{"formula": "Rb2NbI6", "sg": "Fm-3m", "xc": "r2SCAN", "B_0 [GPa]": 12}
{"formula": "MgPtPd2", "sg": "P4/mmm", "xc": "PBEsol", "B_0 [GPa]": 171}
{"formula": "ordered MoTiS1.5Te2.5", "sg": "P3m1", "xc": "rVV10", "B_0 [GPa]": 40}
{"formula": "Sr2ZrO2Se2", "sg": "I4/mmm", "xc": "LDA", "B_0 [GPa]": 87}
{"formula": "MgHg5S2Te4", "sg": "P3m1", "xc": "PET-OMat-S (machine-learned potential)", "B_0 [GPa]": 36}
{"formula": "Y2MnNi4P3", "sg": "P-4m2", "xc": "MACE-MPA-0 (machine-learned potential)", "B_0 [GPa]": 143}
{"formula": "AuRhS2", "sg": "P63/mmc", "xc": "SevenNet-0 (machine-learned potential)", "B_0 [GPa]": 91}
{"formula": "K2SnH5F", "sg": "I4mm", "xc": "SevenNet-0 (machine-learned potential)", "B_0 [GPa]": 15}
{"formula": "Cu4CdAl", "sg": "C2/m", "xc": "PBEsol", "B_0 [GPa]": 134}
{"formula": "K2GeCl6", "sg": "I4/m", "xc": "PBEsol+D3", "remark": "doubtful", "B_0 [GPa]": 22}
{"formula": "Mo7Al", "sg": "Fm-3m", "xc": "EAM (force field)", "B_0 [GPa]": 125}
{"formula": "Cd3Mg3SSe5", "sg": "Cm", "xc": "MACE-MPA-0 (machine-learned potential)", "B_0 [GPa]": 44}
{"formula": "Fe3B2", "sg": "P4/mbm", "xc": "PET-OMat-S (machine-learned potential)", "B_0 [GPa]": 220}
{"formula": "Na2AgF3", "sg": "P-3m1", "xc": "WC", "B_0 [GPa]": 53}
{"formula": "BaCa3S4", "sg": "P4/mmm", "xc": "PBEsol", "B_0 [GPa]": 55}
{"formula": "FePt2Mn", "sg": "Pmmm", "xc": "PET-OMat-S (machine-learned potential)", "remark": "not the ground state", "B_0 [GPa]": 173}